Simulation summary

compound, system, functional, remark, surface excess stress parallel to the cell edge of length 5.08 Å (positive values indicate tension) [N/m]
"freestanding (010)-oriented ZrO2 thin film 2 cation layers thick, cut from the ferroelectric orthorhombic Pca2_1 phase", "polar c axis, coverage of 2 H2O per 27 Å² on each face", r2SCAN+rVV10, not checked against measurements, -0.98